In4TeSeS2 (space group Cm), sheet, 1 layer
functional: PET-MAD-S 1.6+D3(BJ) (machine-learned potential)
E_f: -0.58 eV/atom

B12AsP (space group R3m)
functional: PET-OMat-S (machine-learned potential)
E_f: -0.20 eV/atom

Hf2SSe3 (space group P-3m1)
functional: PET-OMat-S+D3(BJ) (machine-learned potential)
E_f: -1.43 eV/atom

Sc2AlGaO6 (space group R3)
functional: PBEsol
E_f: -3.06 eV/atom

TiGe3O8 (space group Immm)
functional: r²SCAN
remark: doubtful: it includes the strain energy of another functional's geometry
E_f: -2.20 eV/atom

scandium vanadium carbide (ScVC2) (space group R-3m)
functional: PBE
E_f: -0.50 eV/atom

tantalum niobium selenide (TaNb2Se6) (space group C2/m)
functional: vdW-DF-cx
remark: doubtful: it includes the strain energy of another functional's geometry
E_f: -0.84 eV/atom

In3PSbAs (space group Pmm2)
functional: SevenNet-l3i5 (machine-learned potential)
E_f: -0.19 eV/atom